DFT results

- ferroelectric LiTaO3 [R3c], +3.38% shear strain between [0001] and [11-20]: DFT-PBEsol conduction-band effective mass 0.85 m_e
- C14H12N2O4 [P-1], at 3 GPa: DFT (LDA) (remark: doubtful) conduction-band effective mass 3.51 m_e